Compound, System, Method, Largest wavenumber from the one-atom partial Hessian (rest of the lattice frozen) [cm⁻¹], Second-highest vibrational wavenumber from the single-atom partial Hessian (all other atoms frozen) [cm⁻¹], Lowest principal Einstein frequency of the atom with the rest of the lattice held fixed [cm⁻¹]
germanium, "As-N pair (As_Ge–N_Ge), at the measured lattice, charge 0, C3v symmetry, atom: the defect's N, with 3 Ge as neighbours", r2SCAN meta-GGA, 552, 551, 231
4H-silicon carbide, "B-S pair (B_C–S_C), 4H polytype, charge +1, Cs symmetry, atom: the defect's B, with 4 Si as neighbours", r2SCAN meta-GGA, 864, 817, 769